Crystal  Space group  Theory  Result
CoFeP₂  #11  DFT (r2SCAN)  volume per atom 11 Å³ per atom
Ir₃La₂Ta  #166  DFT (r2SCAN)  incompressibility 161 GPa